Crystal, Symmetry, Case, Method, Remark, Result, experimental value
Ge2TeSe6, #12, +1.6% biaxial strain in the (010) plane, r2SCAN+rVV10, -, electronic DOS in a window of about ±0.2 eV centered on the Fermi energy 0.142 states/eV per atom; strain energy 2.347 meV per atom; mean in-plane stress σ_∥ (positive = tensile) 1.025 GPa, -
Sr3MoSe6, #12, -, DFT-PBEsol, "doubtful: a missing or small moment may come from starting with too little spin, or none", electronic DOS in a window of about ±0.2 eV centered on the Fermi energy 0.536 states/eV per atom, -
HfZr3Sb2P2, #156, -1.5% biaxial strain in the (10-10) plane, rMGGAC, -, electronic DOS in a window of about ±0.2 eV centered on the Fermi energy 0.231 states/eV per atom, -
Ti2MnRu3, #123, -, mBEEF, -, electronic DOS in a window of about ±0.2 eV centered on the Fermi energy 0.644 states/eV per atom; spin polarization near E_F 61.86 %; largest on-site spin moment 3.593 μ_B, -
A15 V3Pt, -, -, hybrid DFT (HSE06), -, electronic DOS in a window of about ±0.2 eV centered on the Fermi energy 0.850 states/eV per atom, -
FeCo, Pnma, -, DFT (r2SCAN), -, electronic DOS in a window of about ±0.2 eV centered on the Fermi energy 0.617 states/eV per atom; spin polarization near E_F -61.25 %; largest on-site spin moment 2.962 μ_B, FeCo (Pm-3m): ordered moment = 2.9 μB (for Fe)
SrCaMg2Ag4, #25, -, DFT (r2SCAN), -, electronic DOS in a window of about ±0.2 eV centered on the Fermi energy 0.446 states/eV per atom, -
Nb4GaC2, #166, -2% uniaxial strain along [11-20], hybrid DFT (HSE06), -, electronic DOS in a window of about ±0.2 eV centered on the Fermi energy 0.367 states/eV per atom, -
Fe7Mn, Cmmm, -, DFT-PBEsol, -, electronic DOS in a window of about ±0.2 eV centered on the Fermi energy 1.021 states/eV per atom; spin polarization near E_F 45.47 %; largest on-site spin moment 2.141 μ_B, -
W3Ta7, C2/m, on the lattice of Nb3Ta7, DFT-PBEsol, -, electronic DOS in a window of about ±0.2 eV centered on the Fermi energy 1.007 states/eV per atom, -
CsNaBi3, #69, -, optB86b-vdW, -, electronic DOS in a window of about ±0.2 eV centered on the Fermi energy 0.390 states/eV per atom, -
Y4As3Bi, #65, -, r2SCAN+rVV10, -, electronic DOS in a window of about ±0.2 eV centered on the Fermi energy 0.094 states/eV per atom, -